{"formula": "HfSn4Se10", "sg": "C2/m", "case": "Sb substituting for Se (site 4 of 5), 1 in 20", "xc": "optB88-vdW", "remark": "doubtful: it includes the strain energy of another functional's geometry", "substitution energy [eV]": 1.0}
{"formula": "Mg3Ir2CuIn3", "sg": "P-62m", "case": "Cd substituting for Mg, 1 in 9", "xc": "PET-OMat-S (machine-learned potential)", "substitution energy [eV]": 0.7}